When Cs4Hf3Se14 (C2/c) is calculated with r2SCAN+rVV10, the E above hull is 0.0 meV per atom, the cohesive energy of the solid is 4.11 eV atom⁻¹, the mass per unit volume is 5.42 g/cm^3 and the DFT+SOC formation energy is -1.200 eV atom⁻¹. We ran DFT-r2SCAN on Zr6Pt7Ga16 (Fm-3m) and found that its volume is 17 Å³ per atom. When HgMn3O7 (R-3) is calculated with DFT-HSE06, the calculated direct band gap is 2.95 eV and the calculated fundamental gap including spin–orbit effects is 2.91 eV. When TaNi4Al3 (R-3m) is calculated with DFT-r2SCAN, the 450 nm reflectance is 47 %, the 550 nm reflectance is 47 %, the 633 nm reflectance is 49 % and the 650 nm reflectance is 52 %.